Simulation summary

Within PBE+rVV10L, hexagonal cobalt monoselenide (P6_3/mmc) (under uniaxial strain of +1% in the [0001] direction) (remark: doubtful) is found to have an average band velocity magnitude at EF of 3.132 10⁵ m/s.
Within HSE06@PBE, a 2D sheet of CdMoO6Te is found to have a computed E_gap of 4.7 eV.